{"compound": "BiCa8SbTe4Br2", "space_group": "C222, orthorhombic", "method": "r2SCAN+D4", "mh* (harmonic average over directions) [m_e]": 0.348, "median ħω of optical transitions [eV]": 4.686}
{"compound": "ZrHf3O8", "space_group": "Amm2, orthorhombic", "system": "neutral missing O atom (v(O)) (site 4 of 6), vs. pure elements, 24 atoms/cell", "method": "DFT (r2SCAN)", "E_f [eV]": 6.54}